When CuGaSTe (R3m) is calculated with PBEsol+D3(BJ), the lowest zone-center optical phonon frequency (negative if imaginary) is 39.03 1/cm.
We ran RPBE on NiPtTe2 (P-3m1) and found that its density of states within about 0.2 eV of the Fermi energy is 0.650 states/eV per atom and its mean magnitude of the group velocity on the Fermi surface is 5.061 10⁵ m/s.
We ran LDA on Nb2VN3 (P-6m2) (at 16 GPa) and found that its relative change in volume ΔV/V_0 is -4.072 %.
When InGaAl2O6 (R3) (+1% biaxial strain in the (0001) plane) is calculated with PBE (remark: doubtful), the harmonic mean of the directional hole effective masses is 1.769 m_0.